compound & symmetry & case & functional & remark & E_surf [J m⁻²] \\
\hline
NiAs2 (nickel arsenide) & #225 & (110) face, t_film = 8.3 Å & PET-OMat-S (machine-learned potential) & - & 0.5 \\
ordered Cd0.5Zn0.5Se & #160 & (11-20) face, t_film = 10.3 Å & r²SCAN & - & 0.3 \\
Ta3GeSi5 & #5 & (001) face, t_film = 6.6 Å & PET-MAD-S 1.6 (machine-learned potential) & - & 2.3 \\
ordered CdSe0.5Te0.5 & #156 & (11-20) face, t_film = 9.1 Å & PBE & - & 0.2 \\
LiAu3 & Pm-3m & (111) surface, 4.6 Å film & MS2 & doubtful: it includes the strain energy of another functional's geometry & 1.0 \\
CaCdS2O8 & Amm2 & (010) surface, 6.9 Å film & vdW-DF2 & doubtful: it includes the strain energy of another functional's geometry & 0.4 \\
AuAg intermetallic & #187 & (11-20) face, t_film = 8.8 Å & SevenNet-0 (machine-learned potential) & - & 0.9 \\
CoNiSi4 (cobalt nickel silicide) & #12 & (100) face, t_film = 12.3 Å & MACE-MPA-0 (machine-learned potential) & - & 1.3 \\